Calculated properties

a-InGaZnO4, In atom (bonded to 5 O; 2.96 Å from the defect) at interstitial H (charge -1; as H on metal; nearest metals Zn at 1.7 Å, Zn at 1.7 Å, Ga at 2.2 Å, In at 2.8 Å and In at 3.0 Å)
functional: HSE06 on r2SCAN geometries
remark: such values missed their lab check, which had only other elements; a learned potential made the glass; usually not the lowest form at this charge
quadrupole coupling constant C_Q of ¹¹⁵In: 180 MHz

aqueous cleavage of the Si-Br bond of Si(SiH3)3-Br (a cluster model of silicon after a halogen's etch) by HO2⁻ (keeping its O-O bond), associative attack at 1 molar etchant, with 3 more water molecules included explicitly
functional: PBE0-D3(BJ)/SMD//B3LYP-D4
remark: this method missed its lab check; rough, as its top isn't a saddle
Gibbs free energy of activation ΔG‡ at 25 °C for the greatest climb from the reactants or any previously reached minimum: 36.1 kJ/mol
base-10 logarithm of the per-bond Eyring rate in s⁻¹ at 25 °C and an etchant concentration of 1 mol L⁻¹: 6.5

Si2N2O (Cmc2_1, #36), silicon vacancy defect, charge +1, spin 1/2, about C1 symmetry, nucleus: Si with 1 O at 1.62 Å and 3 N at 1.72 to 1.73 Å, 3.42 Å from the atom with the most spin
functional: r2SCAN on HSE06 geometries
remark: the state is in doubt
Voronoi spin population of the atom: 0.001 electrons

a-Ga2O3, Ga atom (neighbours O at 1.89, 1.92 and 2.01 Å; nearest metal Ga at 2.89 Å; 1.85 Å from the defect) with the most spin in its sphere at an O vacancy (charge +1; the missing O was bonded to 2 Ga; nearest metals Ga at 1.9 Å, Ga at 2.9 Å, Ga at 3.1 Å, Ga at 3.4 Å and Ga at 3.5 Å)
functional: LAK on r2SCAN geometries
remark: a learned potential made the glass; this form is never the stable one in HSE06
integrated s spin density within the atom's PAW sphere: 0.242 electrons
on-site p spin magnetisation within the PAW radius: 0.131 electrons
d contribution to the atomic spin moment inside the PAW sphere: -0.006 electrons